First-principles data

We ran HSE on monoclinic SnSi9 [P2/c, no. 13] and found that its calculated E_gap is 0.94 eV.
When orthorhombic K2BeF4 [Pnma, no. 62] is calculated with HSE, the calculated E_gap is 9.45 eV.
We ran r²SCAN on orthorhombic Ti3Al7Si2 [Immm, no. 71] and found that its calculated E_gap is 0.00 eV.
We ran r²SCAN on tetragonal MnFe4Hg [P4/nmm, no. 129] and found that its calculated E_gap is 0.00 eV.
We ran HSE on Ba2ZnSe3 [Pnma] and found that its calculated E_gap is 2.62 eV.
When tetragonal BiOCl [P4/nmm] is calculated with DD-RSH-CAM with spin-orbit coupling, the calculated E_gap is 3.78 eV. In the lab, it shows a band gap of 3.2 eV (tetragonal).
When tetragonal SiB4O8 [I-4, no. 82] is calculated with HSE, the calculated E_gap is 7.58 eV.
When orthorhombic Ag2SnSe2S [Cmc2_1, no. 36] is calculated with HSE, the calculated E_gap is 0.82 eV.
When orthorhombic CaY2Be2P4ON10 [Cmm2, no. 35] is calculated with HSE, the calculated E_gap is 4.46 eV.
We ran G0W0 with spin-orbit coupling on HfZrSi2O8 [I-4m2] and found that its calculated E_gap is 7.47 eV.
We ran r²SCAN+rVV10 on tetragonal Ba2H2Te [I4/mmm, no. 139] and found that its calculated E_gap is 2.02 eV.
We ran HSE on triclinic CuMg8Hg2MoTe12 [P1, no. 1] and found that its calculated E_gap is 0.98 eV.
We ran r²SCAN on rhombohedral Hf4C3N [R-3m, no. 166] and found that its calculated E_gap is 0.00 eV.
When orthorhombic GeSCl2 [Pna2_1, no. 33] is calculated with HSE, the calculated E_gap is 4.82 eV.
We ran r²SCANh on half-Heusler HoPdSb (remark: 4f levels left out) and found that its calculated E_gap is 0.59 eV.
When monoclinic CsAl3Ge3O11 [P2_1, no. 4] is calculated with r²SCAN, the calculated E_gap is 3.29 eV.
When triclinic Na7CaSi8O7N9 [P1, no. 1] is calculated with QSGW, the calculated E_gap is 6.76 eV.
When hexagonal Zr10Ir3Bi3O2 [P-62m, no. 189] is calculated with GGA-PBEsol, the calculated E_gap is 0.00 eV.
When orthorhombic CaBiZnVO6 [Pnma, no. 62] is calculated with HSE, the calculated E_gap is 4.45 eV.
We ran r²SCAN+rVV10 on tetragonal Ti3Au2ZnGa6 [P4/mmm, no. 123] and found that its calculated E_gap is 0.00 eV.
When monoclinic YCu2O4 [C2/c, no. 15] is calculated with r²SCAN+U+rVV10, the calculated E_gap is 0.76 eV.
We ran DD-r²SCANH with spin-orbit coupling on tetragonal BeZnPo2 [I-42d, no. 122] and found that its calculated E_gap is 0.73 eV.
We ran G0W0 with spin-orbit coupling on orthorhombic Cs4Te3Se [Cmmm, no. 65] and found that its calculated E_gap is 1.87 eV.
When monoclinic Al7O9N [C2/m, no. 12] is calculated with HSE, the calculated E_gap is 4.46 eV.